Calculated properties

Within r²SCAN+rVV10, the reaction O-H* + AlMe2(OiPr) → O-AlMe(OiPr)* + CH4 (AlMe2(OiPr) = isopropoxodimethylaluminium) at a full inhibitor layer of (dimethylamino)trimethylsilane (bound by SiMe3(NMe2) + H* → SiC3H9* + C2H7N; 2.8 per nm²), less one molecule per cell, on amorphous SiO2 with 4.1 OH per nm² (1.45 nm² cell) (remark: an unconfirmed saddle; one patch of a glass that a learned potential made; the slab has a lower form) is found to have a transition-state H–C distance (reacting atoms) of 1.55 Å, a transition-state Al–O distance (reacting atoms) of 1.89 Å, a transition-state O–H distance (reacting atoms) of 1.16 Å and a transition-state Al–C distance (reacting atoms) of 2.06 Å.